Computed values

We ran HSE06 on Ac2NaCsO4 [Cmcm, #63] and found that its calculated VBM–CBM gap is 4.31 eV. When BiInO3 [Pna21] is calculated with GW (G0W0 from r2SCAN), the calculated VBM–CBM gap is 4.42 eV.